Simulation summary

At the r2SCAN+D3(BJ) level, MoNb2Te6 [C2/m, No. 12] shows a length of lattice vector a of 17.54 Å, a lattice constant b of 3.635 Å, a lattice parameter c of 8.078 Å, a mass density of 7.254 g/cm3, a mean nearest-neighbour (NN) spacing of 2.722 Å and a ∠(a, c) of the conventional cell of 111.5 °.
At the DFT-PBEsol level, Au8InPd2Sn [P-1, No. 2] (-0.75% biaxial strain parallel to (001)) shows a computed bandgap energy of 0.00 eV.